Calculations on the (001) facet of Si6 Ti2 W1 (C222, #21) (12.9 Å film) with r2SCAN yield a density of states within about 0.2 eV of the Fermi level of 0.573 states/eV per atom.
Calculations on a neutral Al-on-Ga antisite (site 1 of 2) in ordered Ga$_{0.5}$Al$_{0.5}$N (P3m1, #156) (32-atom cell, from the pure elements) with PBE+D3(BJ) (remark: doubtful: it includes the strain energy of another functional's geometry) yield a formation energy of -1.89 eV.
Calculations on CrMnB8 (C2/m) with PBEsol yield a density of states within about 0.2 eV of the Fermi level of 0.165 states/eV per atom.
With PBEsol, we obtain for the (11$\bar{2}$0) facet of Mo1 Na1 O1 S1 (R3m, #160) (6.1 Å film) an electron affinity of 3.11 eV.
Calculations on Pt1 S1 Se5 Sn2 (Cm, #8) with r²SCAN+D3(BJ) yield a volume of 24.6 Å³ per atom.
In experiments on CsI (Pm-3m), the electron affinity is 0.1 eV. With HSE06+D3(BJ), we obtain for the (001) facet of rock salt CsI (11.7 Å film) an electron affinity of 1.30 eV.
As measured, In2 O3 (Ia-3) has an ionisation energy of 8.15 eV. With r²SCAN+D3(BJ), we obtain for the (100) facet of In2 O3 (C2/m, #12) (12.9 Å film) an ionization potential of 6.80 eV.
Calculations on SnGe2 (C2/m) with r2SCAN yield a formation energy of 0.04 eV per atom.
With PET-OMAD-S (machine-learned potential), we obtain for Al4PAs3 (Pmm2) a bulk modulus of 71 GPa.
Calculations on the (110) surface of HfZrN2 (P4/mmm) (9.1 Å film) with PBE yield a work function of 2.14 eV.
Calculations on the (10$\bar{1}$0) facet of ordered Ge$_{0.75}$Si$_{0.25}$ (P6$_3$mc, #186) (10.3 Å film, hydrogen-capped) with HSE06 yield an electron affinity of 3.34 eV.
Calculations on Si2GeN4 (P21/m) with SevenNet-l3i5 (machine-learned potential) yield a volume of 11.3 Å³ per atom.
With PBE+D3(BJ), we obtain for a sheet of SnCuO2 (P4mm) (3 layers) (remark: doubtful) a work function of 4.93 eV.
Calculations on a sheet of Nb1 S4 Sc1 (P2/m, #10) (1 layer) with PBE+D3(BJ) yield a cleavage energy of 0.48 J/m².
With PBE, we obtain for ordered Ge$_{0.625}$Si$_{0.375}$ (R3m, #160) a calculated widest gap near the Fermi level of 0.314 eV and a calculated gap between filled and empty levels of 0.314 eV.
Calculations on the (100) facet of double perovskite Sr$_2$MgWO$_6$ (I4/m, #87) (8.3 Å film) with PBEsol yield an ionization potential of 5.41 eV.
Calculations on HfTiNb2Ge8 (C222) with PBEsol yield a density of states within about 0.4 eV of the Fermi level of 0.327 states/eV per atom and an energy of mixing from TiNbGe4 and HfNbGe4 in the F222 structure of 0.768 meV/atom.
Calculations on Li2 Nb1 O6 Ta1 (R$\bar{3}$, #148) with PBE yield a formation energy of -2.62 eV per atom.
With vdW-DF-cx, we obtain for the (10-10) surface of HfZr2N3 (P-3m1) (8.3 Å film) a density of states within about 0.2 eV of the Fermi level of 0.482 states/eV per atom.
With PBE+D3(BJ), we obtain for a sheet of Bi1 S1 Sb1 Te2 (R3m, #160) (1 layer) (remark: doubtful) an ionization potential of 5.15 eV.
With r2SCAN, we obtain for a (100) film of Cu2 Sb1 (about 8 Å thick) a work function of 4.75 eV.
With PBEsol, we obtain for Mg2AsBr (P-6m2) a calculated band gap of 0.53 eV.
With rSCAN, we obtain for C15 YIr$_2$ (Fd$\bar{3}$m, #227) (remark: doubtful: the average over energy may be far from the value at the Fermi level itself, and can even change the other way) a density of states within about 0.4 eV of the Fermi level of 0.716 states/eV per atom.
Calculations on Al1 As6 Ga2 In3 (P1, #1) with LAK (remark: doubtful: it includes the strain energy of another functional's geometry) yield a formation energy of -0.46 eV per atom.